Simulation summary

interstitial O near the interface of amorphous Hf0.5Zr0.5O2 on amorphous SiO2, 1.2 Å into the amorphous Hf0.5Zr0.5O2 from interface 1, bonded to 3 Zr at charge +1, bonded to 3 Zr at charge -2 by HSE (remark: one site in one model; the glass itself may hold the carrier; includes a wider rearrangement of the stack; the defect moves or rebonds away from this site; not converged with the cell's size; this method missed its lab check; includes rebonding) → vertical level above valence band of amorphous Hf0.5Zr0.5O2 (charge +1 to 0) 1.58 eV, relaxation energy after the vertical transition (charge +1 to 0) 1.49 eV, mass-weighted displacement ΔQ between the charge states (+1/0) 13.9 amu^½ Å